DFT results

PBEsol+SOC gives a freestanding sheet of SnSSe (remark: doubtful) a work function of 5.44 eV.
PBE predicts that a freestanding sheet of PtTaS$_3$Se (+1% biaxial strain in its plane) has a work function of 4.90 eV.
PBEsol gives a freestanding sheet of MoVS$_4$ (on the lattice of WMoS4) a work function of 5.94 eV.
optB88-vdW predicts that a freestanding sheet of Zr$_3$SSe$_3$Te$_2$ (remark: doubtful) has a work function of 5.18 eV.
PBEsol predicts that a freestanding sheet of FeRuCSe (on the lattice of RuFeCTe) has a work function of 4.83 eV.
PBEsol gives a sheet of VAsBr (+1% biaxial strain in its plane) (remark: doubtful) a work function of 4.12 eV.
PBE gives a freestanding sheet of NbScSe$_6$ (on the lattice of LuNbSe6) (remark: doubtful) a work function of 5.63 eV.
HSE06 predicts that a freestanding sheet of chromium ditelluride (CrTe$_2$) (remark: not the ground state; doubtful: this k-mesh is coarse for a metal) has a work function of 5.80 eV.
r²SCAN gives a freestanding sheet of HfSTe (on the lattice of ReSTe) (remark: doubtful) a work function of 4.02 eV.
WC predicts that a freestanding sheet of titanium trifluoride (TiF$_3$) (-1% biaxial strain in its plane) has a work function of 4.67 eV.
r²SCAN predicts that a freestanding sheet of iron telluride (FeTe) (remark: doubtful) has a work function of 4.87 eV.
PBE+rVV10L predicts that a freestanding sheet of ordered Sn$_{0.5}$Ge$_{0.5}$STe$_{0.5}$Se$_{0.5}$ has a work function of 5.24 eV.
PBEsol gives a freestanding sheet of TeMoO$_6$ (remark: doubtful) a work function of 7.92 eV.
r²SCAN predicts that a freestanding sheet of ordered GeS$_{0.5}$Se$_{1.5}$ (remark: doubtful) has a work function of 5.71 eV.
r²SCAN predicts that a sheet of TiTe2 (+3.6% biaxial strain in its plane) has a work function of 5.06 eV.
HSE06 gives a freestanding sheet of MoSn$_2$Ti$_2$Se$_{10}$ (remark: doubtful: this k-mesh is coarse for a metal) a work function of 5.67 eV.
r²SCAN predicts that a freestanding sheet of ReMoSe$_4$ has a work function of 4.47 eV.
AM05 gives a freestanding sheet of Mn$_2$GeO$_2$ a work function of 4.38 eV.
LDA gives a freestanding sheet of ordered PtS$_{0.5}$Te$_{0.5}$ (-0.5% uniaxial strain along a shortest lattice vector) (remark: doubtful) a work function of 4.80 eV.
PBEsol gives a sheet of Hf2SSe2Te (+0.8% biaxial strain in its plane) a work function of 5.00 eV.
PBE predicts that a freestanding sheet of GeBi$_2$Se$_2$Te$_2$ (-1% uniaxial strain in its plane, at right angles to a shortest lattice vector) (remark: doubtful) has a work function of 4.45 eV.
PBE predicts that a freestanding sheet of ReSeTe (remark: doubtful) has a work function of 3.53 eV.
PBE predicts that a freestanding sheet of MoSSe has a work function of 5.25 eV.
LDA gives a sheet of GeSb2S4 (on the lattice of GeSb2Se4) (remark: doubtful) a work function of 5.45 eV.